DFT results

According to SevenNet-0 (machine-learned potential), monoclinic ZrSnGeSiO8 (No. 6) has a shear modulus (Hill average) of 99.08 GPa, a Young's modulus (Hill average) of 257.2 GPa, a highest zone-centre vibration of the computed cell of 836.6 cm⁻¹, a Poisson's ratio (Hill average) of 0.298, a longitudinal speed of sound in a polycrystal of 7.842 km/s and a transverse speed of sound in a polycrystal of 4.208 km/s.
According to DFT-PBE, the cubic Mg2AgZn (110) surface (No. 225) (7.0-Å-thick slab) has a surface energy of 0.75 J/m².
At the optB86b-vdW level, Se substituting for S (site 1 of 5) in Mg2Zn3S5 (Cm) (1 in 15) shows a calculated widest gap near the Fermi level of 2.266 eV and a calculated gap between filled and empty levels of 2.266 eV.
According to DFT (LDA), In2AsP (P3m1) has a volume of 26.2 Å³ per atom.